Computed values

compound  symmetry  case  theory  remark  energy of substitution [eV]
Ge3 Si1 Sn2  P1  P substituting for Ge (PGe) (site 3 of 6), 1 of 12 replaced  DFT (PBEsol)  doubtful  0.04
Bi1 Pd5 Se2  -  Sb substituting for Bi (SbBi) in a sheet, 1 of 4 replaced  r²SCAN+SOC  doubtful: it includes the strain energy of another functional's geometry  -0.80
delafossite PdCoO2  R-3m  Si substituting for O, 1 in 14  hybrid DFT (HSE06)  -  5.37
CaYNi2As2  P-3m1  La substituting for Ca, 1 in 4  r²SCAN+SOC  -  -0.78
Bi1 Mn1 Nb1 O5  P1  Cd substituting for Bi (CdBi), 1 of 4 replaced  hybrid DFT (HSE06)  doubtful: two programs disagree under PBEsol  0.71
Zr2Ti3VC6  P4/mmm  Nb substituting for Ti (site 2 of 2), 1 in 12  r²SCAN+SOC  doubtful: it includes the strain energy of another functional's geometry  0.17
Cu4 La1 Rh2  I4/mmm  Zr substituting for La (ZrLa), 1 of 4 replaced  DFT (r2SCAN)  -  0.52
SrAu4CuGa2  R-3m  Cd substituting for Cu, 1 in 4  PET-OMAD-S (machine-learned potential)  -  0.20